Calculated properties

LAK on r2SCAN geometries run on amorphous In-Zn mixed oxide with a molar In-to-Zn ratio of 1:5, Zn atom (bonded to 5 O; 3.43 Å from the defect) at interstitial H (charge -1; as a hydroxyl; nearest metals Zn at 2.4 Å, Zn at 2.6 Å, Zn at 2.7 Å, Zn at 2.9 Å and Zn at 3.0 Å) (remark: such values missed their lab check; a learned potential made the glass; it may ionize in a larger cell; metals trap two of the electrons, and in HSE06 such forms are almost never as stable as charge +1) finished: ⁶⁷Zn quadrupolar coupling constant C_Q = 11.3 MHz
RPBE on r2SCAN+rVV10 geometries run on ferroelectric Pca2_1 Hf0.5Zr0.5O2(111) film sandwiched between Ru(0001) electrodes under short-circuit conditions, 6 cation monolayers, chemically ordered alloy, epitaxially strained hcp Ru, ideal abrupt monodomain, nonpolar reference cubic fluorite, Mo substituted for the electrode metal in the plane next to the film at the top interface, P pointing into the top interface (remark: the same calculation in HSE06 missed its lab check) finished: electron injection barrier at the electrode from which the polarization points away = 1.57 eV, φBn at the interface where P points from the film into the electrode = 1.15 eV, depth of the valence-band maximum below the electrode Fermi level (P away from the interface) = 2.56 eV, hole SBH at the interface on the head side of the polarization vector = 2.98 eV
RPBE//rev-vdW-DF2 run on reaction cyclo[C(CH2)CHCHCHCH]* → cyclo[C(CH2)CCHCHCH]* + H* on Al-terminated D023-ZrAl3(110) (remark: not checked against measurements) finished: energy of reaction with all species adsorbed separately = 0.57 eV
r2SCAN run on In at the (11-21)[1-100] symmetric tilt grain boundary in hcp Ru, substituting for Ru 3.2 Å from the boundary plane, one solute atom per 0.84 nm² (remark: this method missed its lab check) finished: energy of the segregated solute minus that of the solute on a substitutional site in bulk Ru = -0.09 eV
r2SCAN+rVV10 run on a free-standing (011) film of 8 cation layers cut from polar orthorhombic (Pca21) Hf0.5Zr0.5O2, polar axis c, Hf and Zr in alternate planes, with 3 × (O added as a peroxide) on each face per 37 Å² cell (remark: not checked against measurements) finished: cation layer 7 effective coordination number (layers numbered from the +P face) = 6.7, cation layer 8 effective coordination number (layers numbered from the +P face) = 7.3
r2SCAN+rVV10 run on LaCl3(10-10), ligand transfer Cl* + Zn(C2H5)2 → C2H5* + ZnCl(C2H5), which hands C2H5 to a top La atom (originally bonded to 8 Cl), surface unit cell of 1.96 nm² (remark: this method missed its lab check on barriers; a lower path may exist) finished: Ea from the adsorbed state = 1.31 eV, transition-state energy relative to the separated reactants = 0.40 eV, reverse reaction barrier with the products still adsorbed = 0.41 eV, overall barrier including desorption (largest rise from any state to a later one) = 1.90 eV
rev-vdW-DF2 run on CH3CCCCH2 adsorbed on Al/Rh-terminated RhAl(110) precovered with 4.9 AlCl per nm², 1.01 nm² cell (remark: this method missed its lab check on clean surfaces; an adsorbed state may be short-lived) finished: ΔEf [CH4(g)/H2(g) reference] = 6.68 eV, change in E_ads with respect to the pristine surface (positive = less strongly bound) = 0.85 eV
HSE06 run on alpha-quartz GeO2, migration of the Al interstitial, path: the lowest for long-range travel, charge +1 (remark: not checked against measurements) finished: ΔP_min, lowest principal value of the transition-state elastic dipole tensor less the orientational average of the ground-state one (P > 0 for expansion) = -11.5 eV, second-largest eigenvalue of the migration dipole tensor P_sad − ⟨Pgs⟩, ground state averaged over its orientations, positive sign for dilation = -6.1 eV, highest principal value of the activation elastic dipole tensor (saddle point minus orientation-averaged ground state, positive for expansion) = -4.8 eV
HSE06 on r2SCAN geometries run on cubic Si [Fd-3m, cubic], N interstitial at the vacancy-type Frank partial, Burgers vector 1/3⟨111⟩, line along ⟨110⟩, fault plane (111), core structure: 5/7 ring, with every atom fourfold, one defect per 15.4 Å of line (remark: the same calculation in r2SCAN missed its lab check) finished: defect–dislocation interaction energy at defect charge q = 0, with attraction counted as positive = 2.49 eV, defect–dislocation interaction energy at defect charge q = +1, with attraction counted as positive = 2.37 eV, defect–dislocation interaction energy at defect charge q = -1, with attraction counted as positive = 2.56 eV
rev-vdW-DF2 run on elementary step Al(acac)(CH3)* → Al(CH3)* + acac* on Pt(111), acac: acetylacetonate (remark: this method puts whole depositions too far uphill) finished: energy of reaction with all species adsorbed separately = 1.23 eV
r2SCAN run on amorphous InGaZnO_x (In/Ga/Zn molar ratio 1/4/1), In atom (with a share of the trapped electrons; neighbours O at 2.10, 2.14, 2.21 and 2.57 Å; nearest metal Ga at 2.67 Å; 1.56 Å from the defect) at an O vacancy with one H 2.0 Å away (charge -1; as H on metal; the missing O was bonded to 1 In and 2 Ga; the metals nearest to the vacant site are Ga at 1.5 Å, In at 1.6 Å, Ga at 2.3 Å, Ga at 3.3 Å and Zn at 3.6 Å) (remark: not checked against measurements; a learned potential made the glass; metals trap two of the electrons, and in HSE06 such forms are almost never as stable as charge +1; without the cell's charged background, about 0.2 eV higher per unit of positive charge; with the core hole its sign may differ) finished: In 1s BE shift (initial state only) vs. mean In BE of the defect-free film = 0.14 eV, In 1s BE shift (initial state only, same atom, defective minus pristine) = -0.06 eV
B2GP-PLYP-D3(BJ)//ωB97X-D3(BJ) run on the gas-phase dissociative electron attachment e⁻ + GeMe3(NiPr2) → GeMe3 + NiPr2⁻ (remark: not checked against measurements) finished: 0 K thermochemical limit for the reaction = 2.44 eV
RPBE//r2SCAN+rVV10 run on Ge(100)-(2×1), with one OH and one H on each dimer, and every OH on the same side of the row, etch step (*Ge)2(*GeH)Ge(OH) + HF(g) + HF(g) → (*Ge)(*GeH)GeF(OH) + *GeH + HF(g) (HF breaking the Ge-Ge back bond, with a second HF as the proton's relay), at the Ge that starts bonded to O at 1.80, Ge at 2.44, Ge at 2.45 and Ge at 2.52 Å, whose 2.44 Å bond breaks, 1.28 nm² cell (remark: not checked against measurements) finished: total binding energy of the two coadsorbed reactants relative to the free molecules and surface (negative if bound) = -0.95 eV, reaction energy from separated reactants to separated products = 0.34 eV, reaction energy ΔE at the most favourable site found (isolated reactants to isolated products) = 0.26 eV, reaction energy ΔEr (free reactants to adsorbed products, desorption excluded) = 0.11 eV, desorption energy E_des of the volatile product = 0.23 eV
LAK on r2SCAN geometries run on amorphous In-Ga-Zn oxide (In:Ga:Zn = 2:1:1), Zn atom (bonded to 5 O; 2.67 Å from the defect) at an O vacancy holding one H (charge -1; as H on metal; the missing O was bonded to 2 In and 1 Ga; nearest metals In at 2.0 Å, In at 2.1 Å, Ga at 2.1 Å, Zn at 2.7 Å and Zn at 3.2 Å) (remark: such values missed their lab check; a learned potential made the glass; it may ionize in a larger cell; metals trap two of the electrons, and in HSE06 such forms are almost never as stable as charge +1) finished: ⁶⁷Zn quadrupolar coupling constant C_Q = -3.5 MHz
harmonic transition-state theory on rev-vdW-DF2 run on Mo(NH3)(CO)4* dissociation to Mo(NH2)(CO)4* and H* on the Mo/N termination of β-Mo2N(001) (remark: this method missed its lab check on barriers; a ligand is bound by another atom than usual) finished: 300 °C reverse rate constant per site at unit coverages, log10(k/s⁻¹) = -1.4
HSE06 on r2SCAN geometries run on amorphous InGaZnO4 (cooled at 3 K/ps), H atom (neighbours In at 1.78 Å (which has 5 O), Zn at 1.86 Å (4 O); nearest O at 2.67 and 2.82 Å) at an O vacancy holding one H (charge -1; as H on metal; the missing O was bonded to 1 In, 1 Ga and 1 Zn; nearest metals Zn at 1.7 Å, In at 2.0 Å, Ga at 2.6 Å, Ga at 3.4 Å and Ga at 3.6 Å) (remark: such values missed their lab check, which had only other elements; a learned potential made the glass; metals trap two of the electrons, and in HSE06 such forms are almost never as stable as charge +1) finished: C_Q(²H) = 0.064 MHz, quadrupole asymmetry parameter η = 0.20
DLPNO-CCSD(T)/CBS//B3LYP-D4 plus ωB97M-V/SMD solvation with no outer waters run on aqueous-phase complexation reaction Zr(OH)4(H2O)2 + C6H6O3 ⇌ Zr(C6H5O3)(OH)3(H2O) + 2 H2O, ligand, in any protonation state: maltolate (remark: not checked against measurements, and ωB97M-V/SMD's mean absolute error on binding constants is 9.3 log units) finished: log K at 25 °C = 9.0
HSE06 run on baddeleyite-type HfO2, Sn–Ti defect pair (Sn_{Hf}–Ti_{Hf}), charge +1, spin 1/2, about C1 symmetry, nucleus: O with 3 Hf at 2.03 to 2.15 Å, 2.72 Å from the atom with the most spin finished: PAW-sphere p spin population of the atom = 0.035 electrons
r2SCAN+rVV10//rev-vdW-DF2 run on dissociation of adsorbed AlH(CH3)2 into adsorbed Al(CH3)2 and H on Al/Sc-terminated Al3Sc(111) with 8.6 preadsorbed Cl atoms per nm², 1.16 nm² surface supercell (remark: the same calculation in rev-vdW-DF2 missed its lab check on clean surfaces' barriers; the saddle has no imaginary mode on a rigid slab; the layer rearranges into a higher form than its reference, and a lower one may exist) finished: Ea from the adsorbed reactant = 0.05 eV
ωB97M-V/SMD//B3LYP-D4 run on the aqueous cleavage of the Si-Ge bond of SiH2(GeH3)-GeH3 (a cluster model of SiGe) by F⁻, no further explicit waters, etchant at 1 mol/L, associative path (remark: this method missed its lab check; with so few waters the separated reactants lie too high, so the etchant seems too reactive) finished: free energy of the pre-reaction complex with respect to the isolated reactants at 25 °C = 16.1 kJ/mol, relative Gibbs energy of the intermediate adduct (25 °C, separated reactants taken as zero) = -34.0 kJ/mol, Gibbs free energy of the product complex relative to the separated reactants at 25 °C = -15.2 kJ/mol
HSE06 run on beta-Ga2O3 [C2/m, monoclinic], Fe–Li defect pair (Fe_{Ga}–Li_{Ga}), charge -1, spin 2, on the Ga site with 4 O at a mean 1.84 Å and the Ga site with 6 O at a mean 2.00 Å, about C1 symmetry, nucleus: O with 1 Fe at 1.70 Å, 1 Ga at 2.03 Å and 1 Li at 2.09 Å, 1.7 Å from the atom with the most spin finished: isotropic hyperfine parameter a for ¹⁷O = -8.76 MHz, electron–nuclear dipolar coupling constant T for ¹⁷O (A∥ = A_iso + 2T) = 12.5 MHz, eQV_zz/h at the ¹⁷O nucleus = -7.65 MHz, η = 0.35, atomic spin population (Voronoi partitioning) = 0.081 electrons, PAW-sphere s spin population of the atom = 0.004 electrons
RPBE//r2SCAN+rVV10 run on initially bare monoclinic WO3(001), after replacing 2.8 O per nm² by 2 F each, reaction O(surface) + F2(g) → 2 F(surface) + 1/2 O2(g), 1.08 nm² cell (remark: not checked against measurements) finished: average reaction energy from zero to this coverage = -3.20 eV
optB88-vdW//rev-vdW-DF2 run on MoI4* + H* → MoI3* + HI* step on the (110) facet of tetragonal-phase MoSi2 with Mo/Si termination (remark: this method puts whole depositions too far uphill) finished: energy of reaction with all species adsorbed separately = 1.49 eV
HSE06 on r2SCAN geometries run on amorphous In-Zn oxide (In:Zn = 1:3), O atom (bonded to 1 In and 3 Zn; 2.95 Å from the defect) at an O vacancy (charge +2; the missing O was bonded to 2 In and 1 Zn; nearest metals In at 2.4 Å, In at 2.4 Å, Zn at 2.7 Å, Zn at 3.0 Å and Zn at 3.4 Å) (remark: such values missed their lab check; a learned potential made the glass) finished: C_Q (e²qQ/h) of ¹⁷O = -3.77 MHz
DD-RSH-CAM run on orthorhombic CN4Si2 [Aea2, orthorhombic], C-site Cu (Cu_{C}) (remark: less sure for a partly filled d or f shell; this method missed its lab check) finished: double acceptor level (−/2−) above Ev = 4.40 eV, double acceptor level (−/2−) below Ec = 3.06 eV
PBEsol run on layered hexagonal (held flat) AlN with Zn on 16.7% of the cation sites and Zr on 16.7% of the cation sites, clamped to the wurtzite phase's (0001) plane at +1% biaxial strain, one quasi-random Al32Zn8Zr8N48 cell (remark: not checked against measurements) finished: total energy relative to the wurtzite-structure film = 219.2 meV per formula unit
r2SCAN ΔSCF on r2SCAN+rVV10 geometries run on fluorinated wurtzite ZnO(10-10), with 11.9 F per nm², surface Zn atom (bonded to H, 2 F and 2 O; 0.9 Å below the adsorbate-free surface's top heavy atom) beside reacted B2H6 (rearranged), coverage 0.75 per nm² (remark: its lab check passed, but had no case like this; the surface is metastable, as it has a lower form; other products may be lower) finished: Zn 2p3/2 BE shift from the substrate signal = 0.65 eV, initial-state contribution to the Zn 2p3/2 core-level shift relative to the substrate peak = 0.12 eV, final-state term of ΔEB(Zn 2p3/2) relative to the substrate peak = 0.53 eV
HSE06 run on AsGa, B–vacancy defect pair (B_{Ga}–V_{Ga}), charge -1, spin 1, about Cs symmetry, nucleus: As with 1 B at 2.16 Å and 3 Ga at 2.49 Å, 3.56 Å from the atom with the most spin finished: eQV_zz/h at the ⁷⁵As nucleus = 28.7 MHz, η = 0.37, atomic spin population (Voronoi partitioning) = 0.028 electrons, PAW-sphere s spin population of the atom = 0.002 electrons, PAW-sphere p spin population of the atom = 0.016 electrons
HSE06-D3(BJ)//r2SCAN+rVV10 run on uncovered In0.5Ga0.5As (110) crystal face, etch step COF2(g) → COF (on 1 As) + F (on 1 In) (COF2 breaking its C-F bond), 1.46 nm² supercell (remark: not checked against measurements; the alloy is an ordered stand-in) finished: energy of the product state with respect to the non-interacting reactants = -0.66 eV
r2SCAN+rVV10 run on one N2 molecule on free-standing monolayer h-BN with a triangular 16-atom hole (ten B and six N) whose 12 rim atoms are replaced by O, the relaxed defect's two sides differ, and one is called the upper, in its physisorption well on the way in from above finished: height of its centre of mass above the sheet's mid-plane = -0.01 Å, lateral distance of the center of mass from the defect center = 0.57 angstrom, tilt of the molecule's axis away from the membrane normal = 0 °, net Bader charge on the molecule = 0.00 e, d_min(N_mol–O_sheet) = 3.52 angstrom, N-N bond length in the molecule = 1.098 angstrom
rev-vdW-DF2 run on (101)-oriented alpha-cristobalite SiO2 with 4.9 Q3 Si-OH surface sites per nm², band of the Si-O stretch of OH bonded to Si (the lower in wavenumber of 2 such; one mode per cell) at the reacting site before the step O-Hf(C5H5)(NMe2)2* → O-HfH(C5H5)(NMe2)* + MeN=CH2 (earlier: HfCp(NMe2)3 binds at O-H and loses NMe2 as HNMe2), 1.6 nm² supercell (remark: such values missed their lab check in r2SCAN+rVV10) finished: harmonic vibrational wavenumber ν̃ = 876 1/cm
r2SCAN ΔSCF on r2SCAN+rVV10 geometries run on β-Si3N4(0001) with 6.0 NH2 and 6.0 NH per nm², C atom (in C9H24N3Zr; bonded to 3 H and C; one of 3 alike) of the adsorbed product of the step N-H* + Zr(NEtMe)4 → N-Zr(NEtMe)3* + HNEtMe, coverage 0.67 per nm² (remark: not checked against measurements; the product may have lower forms) finished: C 1s core-level shift (CLS) relative to C bonded to 3 H and C in gas-phase Zr(NEtMe)4 = -1.23 eV, initial-state part of the C 1s shift (relative to C bonded to 3 H and C in gaseous Zr(NEtMe)4) = -0.49 eV, final-state (screening) part of the C 1s shift (relative to C bonded to 3 H and C in gaseous Zr(NEtMe)4) = -0.74 eV